formula  symmetry  method  atomic volume [Å3/atom]
NaCuAlS3  Imm2  PBE+D4  17.7